Calculated properties

According to r²SCAN+rVV10, Ca4GeSi4O14·5H2O (P1) has a bulk modulus K of 89 GPa. At the r2SCAN level, TiZr2N4 (Cmc21) shows a net magnetization of 0.0 Bohr magnetons per atom. According to PBEsol+DMFT at 600 K with a fixed double counting, paramagnetic, VLuGe (I4/mmm) (double counting: fixed, bands: pbesol, kelvin: 600) has a charge gap of the paramagnetic DMFT solution of 0.0 eV, an effective mass enhancement from dynamical mean-field theory of 1.95, a γ per formula unit (DMFT) of 19.6 mJ/(mol K²), a largest long-lived local moment along one axis in paramagnetic DMFT of 1.22 Bohr magnetons and a highest DMFT-calculated instantaneous local moment along the quantization axis of 2.23 Bohr magnetons. According to r²SCANh, TaNb2N5 (Cmc21) has a ΔEf of -1.2 eV/atom. According to r2SCAN, MnLiP (Pnma) has an energy gain ΔE of the spin-spiral (SS) state vs. the lowest collinear state of 1.8 meV per magnetic atom, a spin-spiral rotation angle per unit length of 139 ° per nm, a spin-spiral wavelength λ of 26 angstrom and a deviation from collinearity of the nearest mutually rotated spins in the spin spiral of 15 deg. At the r2SCAN level, Ta3ScN6 (P6322) shows an atomic volume of 13 Å3/atom. At the r2SCAN level, InCr2Ti4Ge (P-4m2) shows a ΔEf of -0.2 eV/atom. According to r²SCAN+rVV10, RuBiAgO4 (P1) has an atomic volume of 13 Å3/atom. At the r²SCAN+rVV10 level, Bi5Sn3Sc (P3m1) shows an atomic volume of 33 Å3/atom. According to r2SCAN, AlCaGe3 (R3m) has a net magnetization of 0.0 Bohr magnetons per atom. According to r2SCAN, AlGaInMnO6 (Pna21) has a bulk modulus K of 167 GPa. According to r2SCAN, Ca2C (Fm-3m) has a ΔEf of 0.2 eV/atom. At the r2SCAN level, Ti3Si (P42/n) shows a ΔEf of -0.5 eV/atom. At the r²SCAN+rVV10 level, PtCs2I2Cl4 (I4/mmm) shows a net magnetization of 0.0 Bohr magnetons per atom. At the r²SCAN+rVV10 level, Cu3LaSb2 (P21/m) shows a ΔEf of -0.5 eV/atom. At the r2SCAN level, MoTiZn2N4 (Pm) shows a ΔEf of -0.7 eV/atom. According to r2SCAN, RuMgY2O6 (P21/m) has a ΔEf of -2.9 eV/atom. According to r²SCAN+U+rVV10, Cs2VO9S2 (Cc) has a ΔEf of -2.0 eV/atom. At the r2SCAN level, Al2NbO5 (P-1) shows a calculated VBM–CBM gap of 0.9 eV. According to HSEsol, SnCu3Li7Na4Te9 (C2221) has a calculated VBM–CBM gap of 1.1 eV. At the r²SCAN+U level, FeCsO2 (Pna21) shows a ΔEf of -1.7 eV/atom. According to r²SCAN+rVV10, CuBa2Sb (Fm-3m) has a net magnetization of 0.0 Bohr magnetons per atom. According to r²SCAN+rVV10, Cr4SeS5 (Iba2) has a bulk modulus K of 96 GPa. According to r2SCAN, NbSc3Ag6SmKO12 (P312) has a ΔEf of -2.2 eV/atom.